Calculated properties

* CdSc₂S₄ [I4̄, No. 82], at the lattice parameters of CdAl₂S₄: PBE lowest zone-center optical phonon frequency (negative if imaginary) 70.12 cm-1, average ε_∞ 6.052, direction-averaged n(0) 2.460, linear birefringence (e-ray index minus o-ray index) -0.056
* Sr₂FeMnO₆ [Fm3̄m, No. 225]: PET-OMat-S (machine-learned potential) lowest zone-center optical phonon frequency (negative if imaginary) -28.04 cm-1
* Y₄P₃F₃ [P2/m, No. 10]: PBE lowest zone-center optical phonon frequency (negative if imaginary) 17.97 cm-1
* ReO3-type WO₃, (001) biaxial strain, ε = +1%: PET-OMat-S (machine-learned potential) lowest zone-center optical phonon frequency (negative if imaginary) -112.9 cm-1